Computed values

Calculations on CF4 in I-43m with r2SCAN+rVV10 yield a calculated density of 2.21 g/cm3, a formation energy with respect to competing phases of 10 meV/atom and an atomisation energy per atom of 4.28 eV/atom. With DFT (r2SCAN), we obtain for HfZrN2 in R-3m a ρ(300 K) of 18.6 micro-ohm cm. With DFT (r2SCAN), we obtain for V2Ga5 in P4/mbm a maximum on-site magnetic moment of 1.74 μB, a spontaneous magnetization of 0.00 T, a magnitude of the spin polarisation P at the Fermi energy of 0.00 % and an energy advantage of parallel spin alignment over the best alternative arrangement of -125 meV per magnetic atom. Calculations on Ca3YO4 in C2/m with DFT (r2SCAN) yield an atomic volume of 13.7 Å3/atom. With Boltzmann equation in r2SCAN+rVV10, we obtain for Ag2Ti2VO6(PO4) in Pna21 (temperature: 300) an isotropic average of the lattice thermal conductivity tensor at 300 K (Boltzmann transport, r2SCAN meta-GGA) of 0.99 W m-1 K-1, a lowest directional κL at 300 K (r2SCAN, phonon BTE) of 0.85 W m-1 K-1, a κL anisotropy (max/min) at 300 K from the r²SCAN phonon BTE of 1.28, a mean fractional phonon linewidth ⟨Γ/ω⟩ at T = 300 K from vdW-corrected r²SCAN of 5.4 % and a relative coherence contribution to the lattice thermal conductivity at 300 K (dispersion-corrected r2SCAN) of 72 %. Calculations on the (10-10) surface plane of Hf3O in R-3c with DFT (r2SCAN) yield a work function of 3.20 eV. With DFT (r2SCAN), we obtain for Hf3(BO3)4 in I-43d a modulus of rigidity (G) of 24 GPa and a Young's modulus (Y) of 65 GPa. With DFT (r2SCAN), we obtain for the (101) surface plane of YTcRu in Imma a surface energy γ of 1.92 J m-2.